Calculated properties

Crystal; Theory; Remark; Distance to the nearest Al atom (at the easiest hop's saddle) [Å]; Height above the clean surface's outermost atom (at the easiest hop's saddle) [Å]; Magnitude of its Hirshfeld spin moment (at the easiest hop's saddle) [μB]
single Cu adatom on the Al_0.75Ru_0.25 top layer of Al(111); r²SCAN+rVV10; the added element's arrangement is assumed; 2.32; 1.56; 0.00